First-principles data

We ran r2SCAN meta-GGA on the (202̄1) surface plane of CuScSi in P6̄2m, hexagonal and found that its work function is 4.05 eV. We ran r2SCAN meta-GGA on the (1 0 0) surface plane of Ti₄N₅ in I4/m, tetragonal and found that its work function is 4.29 eV. When the (100) surface of B2 ScIr in Pm-3m is calculated with r2SCAN meta-GGA, the work function is 3.65 eV. We ran r2SCAN+rVV10 on the (3 1 1̄) surface plane of Tb₅S₇ in C2/m, monoclinic and found that its work function is 2.95 eV.